Simulation summary

When the point defect Cd_Hg in AgCuHgSiSe₄ (I4̄, #82) (1 in 4) is calculated with r2SCAN meta-GGA, the unit cell dimension a is 5.860 Å, the lattice parameter c is 11.21 Å, the mean distance between the dopant and its 4 nearest neighbours is 2.695 Å and the per-atom volume change ΔV/V_0 is -0.117 %.
When the (101) surface of Ta2NbAl2 (P4/mbm) (12.4 Å film) is calculated with TM, the workfunction is 3.94 eV.
When Bi₂CN₁₇ (P1, #1) (far pair) is calculated with DD-r2SCANH, the calculated energy gap between occupied and unoccupied states is 2.107 eV, the net spin magnetic moment per cell is 2 μ_B and the max. atomic spin moment m_s is 0.268 μ_B.
We ran HSE06 hybrid DFT on an InAl₂Sb₃(100) slab (C2, #5) (20.0 Å film) and found that its calculated band-gap energy is 1.28 eV.
When a rutile MgF₂(001) slab (P4₂/mnm, #136) (13.8 Å film) is calculated with r2SCAN+D4, the IP is 8.24 eV.
We ran MS-B86bl on the point defect Vac_Ir⁰ in IrPd₇ (Fm3̄m, #225) (32-atom cell, Ir-rich) and found that its defect formation energy is 1.19 eV.
When a neutral In vacancy (site 3 of 4) in In4GaAl3Sb8 (P1) (32-atom cell) is calculated with HSE06 hybrid DFT, the calculated largest E_g near the Fermi energy is 0.648 eV and the calculated energy gap between occupied and unoccupied states is 0.000 eV.
When Rh substituting for Ti (3-fold site) in Ti8C5 (R-3m) (1 in 16) is calculated with r2SCAN+SOC, the near-Fermi-level density of states (DOS, window half-width ≈ 0.4 eV) is 0.506 states/eV per atom.
We ran PET-OMat-S (machine-learned potential) on the point defect Li_Ge in WGe₂ (I4/mmm, #139) (1 in 18) and found that its ΔE_sub is 0.14 eV.
We ran PBEsol+DMFT on Ta₅VC₃ (P3m1, #156) and found that its largest screened d-shell local moment in the paramagnetic phase is 0.155 μ_B and its largest instantaneous d-shell magnetic moment is 1.780 μ_B.
We ran DFT (PBEsol) on the point defect Ni_Rh in RhPt₂ (I4/mmm, #139) (1 in 9) and found that its unit cell dimension a is 2.730 Å, its lattice parameter c is 11.62 Å, its mean distance between the dopant and its 12 nearest neighbours is 2.693 Å and its per-atom volume change ΔV/V_0 is -0.621 %.
When the (100) surface of Ti2Ni (I4/mcm) (11.9 Å film) is calculated with DFT-LDA, the workfunction is 3.33 eV.
We ran r2SCAN meta-GGA on the point defect Vac_Cl⁰ in LiAgCl₂ (I4̄2d, #122) (32-atom cell, from the pure elements) and found that its defect formation energy is 3.57 eV.
When an Ag₂Te₃(001) slab (Immm, #71) (14.9 Å film) is calculated with HISS, the workfunction is 5.30 eV.
When HfCuSn (P6₃mc, #186) is calculated with DFT (PBEsol), the near-Fermi-level density of states (DOS, window half-width ≈ 0.4 eV) is 0.364 states/eV per atom.
We ran HSE06 hybrid DFT on In substituting for Sn in Cd3SnSe4 (I-42m) (1 in 4) and found that its ΔE_sub is -0.36 eV.